{"compound": "Σ35 (513)[11-2] symmetric tilt grain boundary in fluorite CoSi2", "method": "DFT-r2SCAN", "d_min(Co-Co) [angstrom]": 2.41, "shortest Co–Si interatomic distance [angstrom]": 2.13, "d_min(Si-Si) [angstrom]": 2.33}